## KNi₄P₃O₁₂ (Pnnm)
r²SCAN+U results
per-atom electron population of the occupied K(3p) states: 6.0
potassium 3p band centre (filled states only, valence band top at zero): -11.70 eV
per-atom electron population of the occupied Ni(3d) states: 8.2
nickel 3d band centre (filled states only, valence band top at zero): -2.90 eV
per-atom electron population of the occupied P(3p) states: 1.1
phosphorus 3p band centre (filled states only, valence band top at zero): -5.79 eV

## AgZn3F8 (Cm)
r2SCAN meta-GGA results
per-atom electron population of the occupied Ag(4d) states: 9.3
silver 4d band centre (filled states only, valence band top at zero): -2.16 eV
per-atom electron population of the occupied Zn(3d) states: 9.9
zinc 3d band centre (filled states only, valence band top at zero): -3.21 eV
per-atom electron population of the occupied F(2p) states: 5.7
fluorine 2p band centre (filled states only, valence band top at zero): -2.91 eV

## Sc4AlN2S (P-6m2)
r2SCAN meta-GGA results
per-atom electron population of the occupied S(3p) states: 4.8
occupied S 3p band center relative to the Fermi level: -4.73 eV

## RhCoSb₂ (P3̄m1)
r2SCAN meta-GGA results
per-atom electron population of the occupied Sb(5p) states: 3.3
occupied Sb 5p band center relative to the Fermi level: -4.02 eV

## Pt₂IrCr (P4mm)
r2SCAN meta-GGA results
per-atom electron population of the occupied Cr(3d) states: 4.9
occupied Cr 3d band center relative to the Fermi level: -2.24 eV
per-atom electron population of the occupied Ir(5d) states: 7.9
occupied Ir 5d band center relative to the Fermi level: -3.33 eV
per-atom electron population of the occupied Pt(5d) states: 8.9
occupied Pt 5d band center relative to the Fermi level: -3.59 eV

## Zn₂BaF₇ (Cmmm)
r2SCAN meta-GGA results
per-atom electron population of the occupied Ba(5p) states: 6.0
occupied Ba 5p band center relative to the Fermi level: -9.22 eV
per-atom electron population of the occupied Zn(3d) states: 9.8
occupied Zn 3d band center relative to the Fermi level: -3.71 eV
per-atom electron population of the occupied F(2p) states: 5.7
occupied F 2p band center relative to the Fermi level: -2.11 eV

## Y₂CeLaN₄ (P2/m)
r2SCAN meta-GGA results
per-atom electron population of the occupied Ce(4f) states: 1.0
occupied Ce 4f band center relative to the Fermi level: -0.92 eV
per-atom electron population of the occupied Y(4d) states: 1.4
occupied Y 4d band center relative to the Fermi level: -2.65 eV
per-atom electron population of the occupied N(2p) states: 4.0
occupied N 2p band center relative to the Fermi level: -2.58 eV

## Al₃MgLa₁₂ (P4/mmm)
r2SCAN meta-GGA results
per-atom electron population of the occupied La(5d) states: 2.4
occupied La 5d band center relative to the Fermi level: -1.03 eV
per-atom electron population of the occupied La(4f) states: 0.1
occupied La 4f band center relative to the Fermi level: -0.74 eV
per-atom electron population of the occupied Al(3p) states: 2.1
occupied Al 3p band center relative to the Fermi level: -1.20 eV

## FePbLi₄O₆ (C2)
r²SCAN+U results
per-atom electron population of the occupied O(2p) states: 5.1
oxygen 2p band centre (filled states only, valence band top at zero): -2.53 eV

## Ga₃PtPd₂Mg₃ (P6̄2m)
r2SCAN meta-GGA results
per-atom electron population of the occupied Ga(4p) states: 2.5
occupied Ga 4p band center relative to the Fermi level: -3.54 eV

## Ba2LaTaO6 (R-3)
r2SCAN meta-GGA results
per-atom electron population of the occupied Ba(5p) states: 5.9
barium 5p band centre (filled states only, valence band top at zero): -10.71 eV
per-atom electron population of the occupied La(5d) states: 1.3
lanthanum 5d band centre (filled states only, valence band top at zero): -2.17 eV
per-atom electron population of the occupied La(4f) states: 0.3
lanthanum 4f band centre (filled states only, valence band top at zero): -1.13 eV

## GaAu₂MgLa (I4̄m2)
r2SCAN meta-GGA results
per-atom electron population of the occupied La(5d) states: 2.2
occupied La 5d band center relative to the Fermi level: -2.44 eV
per-atom electron population of the occupied La(4f) states: 0.2
occupied La 4f band center relative to the Fermi level: -1.94 eV
per-atom electron population of the occupied Au(5d) states: 9.6
occupied Au 5d band center relative to the Fermi level: -5.11 eV

## BiPd₁₅Sc₄ (P4/mmm)
r2SCAN meta-GGA results
per-atom electron population of the occupied Bi(6p) states: 2.9
occupied Bi 6p band center relative to the Fermi level: -4.64 eV

## Hf2PdPtSn2 (Pm)
r2SCAN meta-GGA results
per-atom electron population of the occupied Hf(5d) states: 2.9
hafnium 5d band centre (filled states only, valence band top at zero): -2.44 eV
per-atom electron population of the occupied Pd(4d) states: 9.1
palladium 4d band centre (filled states only, valence band top at zero): -4.10 eV
per-atom electron population of the occupied Pt(5d) states: 8.8
platinum 5d band centre (filled states only, valence band top at zero): -4.21 eV

## C₁₆H₁₂F₁₆I₂N₂ (P1̄)
r²SCAN+rVV10 results
per-atom electron population of the occupied I(5p) states: 4.9
iodine 5p band centre (filled states only, valence band top at zero): -0.39 eV
per-atom electron population of the occupied F(2p) states: 5.2
fluorine 2p band centre (filled states only, valence band top at zero): -5.54 eV

## Ba3P2S8 (P21/c)
r²SCAN+rVV10 results
per-atom electron population of the occupied Ba(5p) states: 6.0
barium 5p band centre (filled states only, valence band top at zero): -12.09 eV
per-atom electron population of the occupied P(3p) states: 2.8
per-atom electron population of the occupied S(3p) states: 4.9
sulfur 3p band centre (filled states only, valence band top at zero): -2.11 eV

## Ga₂VTi₅ (P4̄m2)
r2SCAN meta-GGA results
per-atom electron population of the occupied Ga(4p) states: 2.8
occupied Ga 4p band center relative to the Fermi level: -2.57 eV

## La2Rh4ZnGe3 (P-4m2)
r2SCAN meta-GGA results
per-atom electron population of the occupied Zn(3d) states: 9.9
occupied Zn 3d band center relative to the Fermi level: -7.41 eV
per-atom electron population of the occupied Ge(4s) states: 1.4
occupied Ge 4s band center relative to the Fermi level: -9.23 eV
per-atom electron population of the occupied Ge(4p) states: 2.8
occupied Ge 4p band center relative to the Fermi level: -3.43 eV

## TiLu₂O₅ (Cmcm)
r2SCAN meta-GGA results
per-atom electron population of the occupied Lu(5d) states: 1.2
lutetium 5d band centre (filled states only, valence band top at zero): -2.83 eV
per-atom electron population of the occupied Lu(4f) states: 14
lutetium 4f band centre (filled states only, valence band top at zero): -1.59 eV
per-atom electron population of the occupied Ti(3d) states: 1.9
titanium 3d band centre (filled states only, valence band top at zero): -3.14 eV

## GaPt₃Pd₄ (C2/m)
r2SCAN meta-GGA results
per-atom electron population of the occupied Ga(4p) states: 2.1
occupied Ga 4p band center relative to the Fermi level: -4.94 eV

## U3TiGe5 (P63/mcm)
r2SCAN meta-GGA results
per-atom electron population of the occupied Ge(4s) states: 1.3
occupied Ge 4s band center relative to the Fermi level: -8.24 eV
per-atom electron population of the occupied Ge(4p) states: 2.5
occupied Ge 4p band center relative to the Fermi level: -2.28 eV

## C₁₂H₁₆O₂ (P2₁/c)
r²SCAN+rVV10 results
per-atom electron population of the occupied C(2p) states: 2.8
carbon 2p band centre (filled states only, valence band top at zero): -4.71 eV
per-atom electron population of the occupied H(1s) states: 0.7
hydrogen 1s band centre (filled states only, valence band top at zero): -4.98 eV
per-atom electron population of the occupied O(2p) states: 4.6
oxygen 2p band centre (filled states only, valence band top at zero): -3.34 eV

## Ga₄Cu₆La (P6̄m2)
r2SCAN meta-GGA results
per-atom electron population of the occupied Ga(4s) states: 1.3
occupied Ga 4s band center relative to the Fermi level: -6.66 eV
per-atom electron population of the occupied Ga(4p) states: 2.6
occupied Ga 4p band center relative to the Fermi level: -3.28 eV

## RhPdZnAl (P4mm)
r2SCAN meta-GGA results
per-atom electron population of the occupied Rh(4d) states: 8.6
occupied Rh 4d band center relative to the Fermi level: -3.04 eV
per-atom electron population of the occupied Pd(4d) states: 9.4
occupied Pd 4d band center relative to the Fermi level: -3.94 eV
per-atom electron population of the occupied Zn(3d) states: 10
occupied Zn 3d band center relative to the Fermi level: -7.60 eV